orthorhombic Li$_{2}$ZnSiSe$_{4}$ (Pmn2$_{1}$), (010) face, against: water | band alignment (HSE06, as a correction to r2SCAN+rVV10) | CBM energy above the H⁺/H₂ level at pH 7 (HSE06) 1.16 eV | VBM offset below the O₂/H₂O redox level at pH 7 (HSE06) 0.64 eV | HSE06 limiting driving force for water splitting at pH 7 on the most stable surface 0.64 eV
orthorhombic ordered Mg$_{0.75}$Cd$_{0.25}$Se (Pmn2$_{1}$), (010) face, against: water | band alignment (HSE06, as a correction to r2SCAN+rVV10) (remark: about 0.4 eV more on a face of like energy) | CBM energy above the H⁺/H₂ level at pH 7 (HSE06) 0.43 eV | HSE06 limiting driving force for water splitting at pH 7 on the most stable surface 0.43 eV
orthorhombic TlNb$_{3}$O$_{8}$ (Immm), (010) face, against: water | band alignment (HSE06, as a correction to r2SCAN) | CBM energy above the H⁺/H₂ level at pH 7 (HSE06) 0.93 eV | VBM offset below the O₂/H₂O redox level at pH 7 (HSE06) 1.15 eV | lower of the HSE06 driving forces for hydrogen and oxygen evolution at pH 7 0.93 eV
monoclinic MgCdGe$_{2}$N$_{4}$ (Pc), (010) face, against: water | band alignment (HSE06, as a correction to r2SCAN+rVV10) | CBM energy above the H⁺/H₂ level at pH 7 (HSE06) 0.76 eV | VBM offset below the O₂/H₂O redox level at pH 7 (HSE06) 1.07 eV | HSE06 limiting driving force for water splitting at pH 7 on the most stable surface 0.76 eV
GeSi15C16 (P3m1), (10-10) surface, against: water | band alignment (HSE06, as a correction to r2SCAN+rVV10) | CBM energy above the H⁺/H₂ level at pH 7 (HSE06) 1.03 eV | VBM offset below the O₂/H₂O redox level at pH 7 (HSE06) 0.54 eV | HSE06 limiting driving force for water splitting at pH 7 on the most stable surface 0.54 eV
hexagonal ordered W$_{0.75}$Mo$_{0.25}$Se$_{2}$ (P$\bar{6}$m2), (0001) face | band alignment (HSE06, as a correction to r2SCAN+rVV10) | CBM energy above the H⁺/H₂ level at pH 7 (HSE06) 0.17 eV | VBM offset below the O₂/H₂O redox level at pH 7 (HSE06) -0.23 eV | HSE06 limiting driving force for water splitting at pH 7 on the most stable surface -0.23 eV
orthorhombic SrCdSiSe$_{4}$ (Ama2), (110) face, against: water | band alignment (HSE06, as a correction to r2SCAN) | CBM energy above the H⁺/H₂ level at pH 7 (HSE06) 0.77 eV | VBM offset below the O₂/H₂O redox level at pH 7 (HSE06) 1.02 eV | lower of the HSE06 driving forces for hydrogen and oxygen evolution at pH 7 0.77 eV
monoclinic AgNbO$_{3}$ (P2$_{1}$/c), (001) face, against: water | band alignment (HSE06, as a correction to r2SCAN) (remark: about 1.1 eV less on a face of like energy) | CBM energy above the H⁺/H₂ level at pH 7 (HSE06) -0.44 eV | lower of the HSE06 driving forces for hydrogen and oxygen evolution at pH 7 -0.44 eV
orthorhombic AlP (Pbam), (010) face, against: water | band alignment (HSE06, as a correction to r2SCAN+rVV10) | CBM energy above the H⁺/H₂ level at pH 7 (HSE06) 0.48 eV | VBM offset below the O₂/H₂O redox level at pH 7 (HSE06) 0.90 eV | HSE06 limiting driving force for water splitting at pH 7 on the most stable surface 0.48 eV
WMo2Se2S12 (P312), (0001) surface, against: water | band alignment (HSE06, as a correction to r2SCAN+rVV10) | CBM energy above the H⁺/H₂ level at pH 7 (HSE06) 0.20 eV | VBM offset below the O₂/H₂O redox level at pH 7 (HSE06) 0.87 eV | HSE06 limiting driving force for water splitting at pH 7 on the most stable surface 0.20 eV
trigonal Mg$_{2}$Ga$_{4}$O$_{2}$S$_{5}$Cl$_{2}$ (P$\bar{3}$m1), (0001) face, against: water | band alignment (HSE06, as a correction to r2SCAN+rVV10) | CBM energy above the H⁺/H₂ level at pH 7 (HSE06) -3.43 eV | VBM offset below the O₂/H₂O redox level at pH 7 (HSE06) 3.89 eV | lower of the HSE06 driving forces for hydrogen and oxygen evolution at pH 7 -3.43 eV